Calculations on the recoil ejection of HfBr from the surface of a-HfO2 with each replaced O exchanged for 2 Br, 2.5 per nm², starting from the bare surface (HfBr (bridging ligands included) given a 20.29 eV kick normal to and out of the surface, 3 Hf-O, 3 Hf-Br and 1 Br-Hf bonds to the surface, Hf lying 1.62 Å below the top atom, 1.19 nm² lateral cell, 0 K, one MD run, desorbing fragment = kicked atoms with retained ligands, minus any that broke loose) with r2SCAN molecular dynamics (remark: a learned potential made the glass) yield an inward force on the departing fragment at 14.57 fs of 6.43 eV/Å, an inward force on the departing fragment at 29.11 fs of 6.89 eV/Å, an inward force on the departing fragment at 44.16 fs of 5.17 eV/Å, an inward force on the departing fragment at 62.25 fs of 3.64 eV/Å, an inward force on the departing fragment at 80.79 fs of 4.05 eV/Å and an inward force on the departing fragment at 104.98 fs of 4.60 eV/Å.